Calculated properties

We ran rVV10 on a sheet of WMoSSe3 (space group P2/m) (1 monolayer) and found that its CBM effective mass is 0.48 m0.
When Mg2Zn3S3O2 (space group P1) is calculated with GGA-PBEsol, the CBM effective mass is 0.21 m0.
We ran HISS on Hf4PdPtNi2Si4 (space group Pm) and found that its CBM effective mass is 0.62 m0.
We ran r²SCAN on AgNi2GaF8 (space group Cmmm) and found that its CBM effective mass is 1.64 m0.
When a sheet of SnSSe (space group C2/c) (3-layer stack) is calculated with r2SCAN+D3(BJ) (remark: doubtful), the CBM effective mass is 0.47 m0.
When InAl2GaP3As (space group Pm) is calculated with PBEsol+D3(BJ) (remark: doubtful), the CBM effective mass is 0.31 m0.
When FrGaSSe (space group P-1) is calculated with r²SCAN (remark: doubtful), the CBM effective mass is 0.26 m0.
When In2AlAs3 (space group C2221) is calculated with GGA-PBEsol, the CBM effective mass is 0.03 m0.
When YAgPb2S4 (space group P2/m) is calculated with GGA-PBEsol (remark: doubtful), the CBM effective mass is 0.33 m0.
When BaCaBiBr (space group R-3m) is calculated with r2SCAN+rVV10, the CBM effective mass is 0.66 m0.
When a sheet of Sn2ZrF8 (space group C2/m) (2-layer stack) is calculated with LDA (remark: doubtful), the CBM effective mass is 1.82 m0.
We ran optB88-vdW on K3RbLi4Te4 (space group I4mm) and found that its CBM effective mass is 0.22 m0.
When SnPb5SeTeS4 (space group Pm) is calculated with r²SCAN (remark: doubtful), the CBM effective mass is 0.39 m0.
We ran LDA on YSiGeTaO8 (space group I-4m2) and found that its CBM effective mass is 1.63 m0.
When Ba2Sr2SeTe3 (space group Cmmm) is calculated with HSEsol (remark: doubtful), the CBM effective mass is 0.36 m0.
When Ga6Al4P8SbAs (space group Pm) is calculated with GGA-PBEsol, the CBM effective mass is 0.17 m0.